Computed values

According to PBEsol, Zn3S2Se in P3m1 (under biaxial strain of -4.5% in the (0001) plane) has an average volume per atom of 19 Å³ per atom.
According to WC, ordered CdS0.5Se0.5 in P4/mmm has a DOS near E_F (about ±0.2 eV) of 0.112 states/eV per atom.
At the PBE level, Al3P2As in Cc shows a formation energy from the elements of -0.6 eV atom⁻¹.
According to RPBE, Ir2PtNiSi4 in Pm ([100] axis strained uniaxially by +1.2%) has a DOS near E_F (about ±0.2 eV) of 0.262 states/eV per atom.
At the r2SCAN level, BaSrZr2O6 in P4/mmm (remark: doubtful: it includes the strain energy of another functional's geometry) shows a formation energy from the elements of -3.6 eV atom⁻¹.
At the HSE06@PBE level, CuAu-I Ga0.5Al0.5As (under biaxial strain of +2% in the (001) plane) shows a calculated smallest valence-to-conduction band gap at the same k-point of 1.262 eV.
According to PBEsol, cubic cadmium sulphide in F-43m ([001] axis strained uniaxially by -3%) has a lowest optical phonon frequency at Γ (imaginary shown as negative) of 230.4 cm-1.
At the WC level, BaSrRu2O6 in P4/mmm (-4.5% biaxial strain in (001), no Poisson relaxation) (remark: doubtful) shows a magnetization M of 0.2 μB/atom.
According to PBEsol, ScInO3 in R-3 (under biaxial strain of +0.5% in the (0001) plane) has a strain component in the direction normal to (0001) of -0.404 %.
According to PBE, PbZnSSe in R3m (remark: doubtful) has a hole effective mass m_h* harmonically averaged over directions of 0.642 m₀.
At the LDA level, Ge2Ga2Se5 in P-3m1 (external pressure of 2 GPa) shows a DOS near E_F (about ±0.2 eV) of 0.203 states/eV per atom.
According to MACE-MPA-0 (machine-learned potential), Mn6GaSn in P-6m2 (+0.8% uniaxial strain along [0001]) has a ΔE vs. the undeformed cell of 0.365 meV atom⁻¹ and an axial stress under uniaxial loading (tensile positive) of 1.095 GPa.
At the PBE level, CuAl in P4/mmm (remark: without LO-TO splitting) shows a highest phonon wavenumber at q = 0 (without LO–TO splitting) of 249 cm-1.
According to r2SCAN, TaTi2RuO8 in Pmmm has a volumetric mass density of 6.417 g/cm³, a ⟨d_NN⟩ of 1.966 Å, a lattice constant a of 3.014 Å, a lattice parameter b of 6.557 Å, a lattice constant c of 6.623 Å and a ⟨d_NN⟩ (Ru site, 6-fold coordination) of 2.038 Å.
At the PET-OMat-S (machine-learned potential) level, rock-salt lead(II) telluride (under biaxial strain of +1.6% in the (111) plane) shows a ΔE vs. the undeformed cell of 2.445 meV atom⁻¹ and an average in-plane stress (tensile positive) of 0.672 GPa.
According to PET-MAD-S 1.6 (machine-learned potential), indium(I) oxide in Pn-3m has an elastic stiffness constant C11 of 89.56 GPa, an elastic stiffness constant C12 of 57.12 GPa and an elastic stiffness constant C44 of -1.17 GPa.
According to PBE, CoPtPdNi in P4mm has a formation energy from the elements of 0.0 eV atom⁻¹.
At the GFN1-xTB (tight binding) level, ordered GaP0.2As0.8 in I-4 shows a lowest optical phonon frequency at Γ (imaginary shown as negative) of 74.99 cm-1.
According to PBE, InAlMgO4 in R3m (sheared by +3% between the [11-20] and [0001] axes) has a ⟨d_NN⟩ of 1.959 Å, a shortest In–neighbor distance in the first coordination shell of 2.190 Å and a maximum first-shell In–neighbour separation r_max of 2.234 Å.
At the PET-OMAD-S (machine-learned potential) level, Sc3CuS3Te2 in P-62m shows a formation energy from the elements of -1.0 eV atom⁻¹.
According to PBE+D3(BJ), Al2Se2Te in R3m (at the lattice parameters of Ga2Se2Te) has a ⟨d_NN⟩ of 2.604 Å and a ⟨d_NN⟩ (Al site, 6-fold coordination) of 2.667 Å.
According to PBEsol, YScGaN3 in Imm2 has an average volume per atom of 12 Å³ per atom.
At the MACE-MPA-0 (machine-learned potential) level, Cr2WVN4 in P3m1 shows an average volume per atom of 9 Å³ per atom.
According to MACE-MPA-0 (machine-learned potential), CoNiGeSi in Pm has a formation energy from the elements of -0.4 eV atom⁻¹.
At the PBE level, ordered Ge0.75Si0.25 in P-6m2 shows a formation energy from the elements of 0.0 eV atom⁻¹.
According to PET-OMat-S (machine-learned potential), Ni3CoAl6 in P3m1 (remark: without LO-TO splitting) has a highest phonon wavenumber at q = 0 (without LO–TO splitting) of 376 cm-1.
At the LDA level, MgHgS2 in P-4m2 (on the lattice of CdHgS2) shows a hole effective mass m_h* harmonically averaged over directions of 0.278 m₀.
According to PBE, a sheet of WMo3SSe7 (remark: doubtful) has a conduction band minimum below the vacuum level of 3.9 eV.
According to PBEsol, Ta3Mo3N4 in P4mm ([110] axis strained uniaxially by +1%) has a DOS near E_F (about ±0.2 eV) of 0.347 states/eV per atom.
According to PBEsol, palmierite-type Sr3P2O8 has a formation energy from the elements of -3.0 eV atom⁻¹. In experiments on Sr3P2O8 (R-3m), the formation enthalpy is -3.293 eV/atom (298 K).
At the PBE+D3(BJ) level, Sb3B5N8 in P3m1 shows an average volume per atom of 12 Å³ per atom.
At the SevenNet-0+D3(BJ) (machine-learned potential) level, MgZnSn2O6 in R3 shows a formation energy from the elements of -1.9 eV atom⁻¹.